DFT results

V5FeC2 (Pmn2_1, orthorhombic) was studied in r²SCAN+rVV10, where its volume per atom equals 10.4 Å³ per atom.